At the r2SCAN+rVV10//rev-vdW-DF2 level, O2 adsorbed on Rh(111) (remark: the same calculation in rev-vdW-DF2 missed its lab check on binding energies; some starts fell apart, so it may be short-lived; the slab's lower magnetic state isn't used) shows a harmonic free energy of adsorption at 10 Pa (200 °C) of -0.49 eV, a harmonic free energy of adsorption at 10 Pa (300 °C) of -0.24 eV and a harmonic free energy of adsorption at 10 Pa (400 °C) of 0.00 eV.
At the r²SCAN level, an O atom (bonded to 1 In and 2 Ga; 2.74 Å from the defect) at an O vacancy holding two H (charge +2; as one H on metal and a hydroxyl; the missing O was bonded to 2 In and 1 Ga; nearest metals Ga at 1.8 Å, In at 2.2 Å, In at 2.4 Å, Ga at 3.4 Å and Zn at 3.5 Å) in amorphous In-Ga-Zn oxide (In:Ga:Zn = 3:1:2) (remark: such values missed their lab check; a learned potential made the glass) shows a quadrupole coupling C_Q of ¹⁷O of 4.43 MHz and a field-gradient asymmetry η of 0.25.
According to r2SCAN+rVV10, the etch step (*O)2SiF2 + CHF3(g) → (*O)SiF3 + *OCHF2 (CHF3 breaking the Si-O back bond) on low-quartz SiO₂ (0001) surface capped with F at 9.7 atoms per nm² (in-plane cell area of 1.44 nm²) (remark: one edge is a state of the slab's back) has a highest occupied level of the slab (before the step, relative to vacuum) of -9.36 eV and a lowest unoccupied level of the slab (before the step, relative to vacuum) of -2.79 eV.
At the DD-PBE0 level, interstitial molecular N₂ in amorphous In-Ga-Zn-O with In:Ga:Zn of 1:2:1 (EF = E_CBM, with respect to N₂(g), site bordering a void, geometry at charge 0: N₂ molecule, one N with d(N–Zn) = 2.36 Å, the other without metal bonds) (remark: a learned potential made the glass; not checked against measurements; without dispersion; one site in one model; includes a lasting rearrangement of the glass) shows a formation energy (charge 0) of 1.30 eV.
At the LAK on r2SCAN geometries level, an In atom (bonded to 5 O; 3.76 Å from the defect) at an O vacancy holding two H (charge 0; as two H on metals; the missing O was bonded to 4 In; nearest metals In at 2.1 Å, In at 2.1 Å, In at 2.3 Å, In at 2.5 Å and In at 3.5 Å) in amorphous indium-zinc oxide (1:1 In:Zn) (remark: such values missed their lab check, which had only other elements; a learned potential made the glass; includes a lasting rearrangement of the glass) shows a quadrupole coupling C_Q of ¹¹⁵In of -391 MHz.
According to LAK on r2SCAN geometries, an O atom (bonded to 2 In, 1 Ga and 1 Zn; 2.95 Å from the defect) at an O vacancy (charge +2; the missing O was bonded to 2 In and 2 Ga; nearest metals Ga at 2.2 Å, In at 2.3 Å, Ga at 2.3 Å, In at 2.7 Å and Zn at 3.0 Å) in amorphous InGaZnO4 (remark: such values missed their lab check; a learned potential made the glass; includes a lasting rearrangement of the glass) has a quadrupole coupling C_Q of ¹⁷O of 1.34 MHz.
At the PBEsol on HSE06 geometries level, B on Ga's site next to interstitial N in wurtzite GaN (space group P63mc) (charge +1, spin 1, about Cs symmetry, nucleus: Ga with 4 N at 1.96 to 2.03 Å, 3.37 Å from the atom with the most spin) (remark: the isotropic part lacks core polarization) shows an isotropic ⁶⁹Ga hyperfine coupling a of -8.81 MHz and an axial ⁶⁹Ga hyperfine coupling b (A∥ = a + 2b) of 1.03 MHz.
According to scalar-relativistic r2SCAN, a two-atom system of uncharged Al and Pd in free space (most stable electronic state found within the spin-unrestricted approach) has a net number of unpaired spins (0.5 Å apart) of 3, a net number of unpaired spins (0.6 Å apart) of 1, a net number of unpaired spins (0.7 Å apart) of 3, a net number of unpaired spins (0.8 Å apart) of 3, a net number of unpaired spins (0.9 Å apart) of 3 and a net number of unpaired spins (1 Å apart) of 1.